Calculated properties

HSE06@PBE predicts that an isolated sheet of silver nitrite (space group Imm2) (3 layers) has an electron affinity of 5.05 eV.
optB88-vdW gives the (010) face of O6SbSn2Tl (space group Amm2) (5.8 Å film) an electron affinity of 3.00 eV.
rev-vdW-DF2 predicts that a sheet of MoWTe4 (space group C2/m) (2 layers) has an electron affinity of 3.97 eV.
DFT (LDA) predicts that a sheet of GaSe has an electron affinity of 3.95 eV.